Computed values

Task: estimate the r2SCAN+rVV10 result for the cubic AlAs(110)/tetragonal CuInSe2(110) heterointerface (remark: this method missed its lab check).
Answer: conduction-band offset (film minus the substrate) 1.07 eV

Q: What does HSE06 + SOC give for In0.5Al0.1875Ga0.3125P/AlAs on GaAs(001)?
A: The conduction-band offset (second layer minus the first layer) is -0.151 eV, the valence-band offset (first layer minus the second layer) is -0.038 eV, the calculated bandgap of the first layer is 2.160 eV and the calculated bandgap of the second layer is 1.971 eV.

Task: estimate the r2SCAN+rVV10 result for the ReB2(10−10)–Sb(0001) interface.
Answer: W_sep 1.68 J m-2, work of adhesion (lesser of the work of separation and twice the metal surface energy) 0.60 J m-2, contact angle (CA) 0 ° and separation between the metal and substrate slabs 2.19 Å

Task: estimate the r2SCAN+rVV10 result for hexagonal Pt2B(0001)/cubic CrN(100).
Answer: shortest interfacial contact distance 2.15 Å and potential step due to the interface dipole 1.52 eV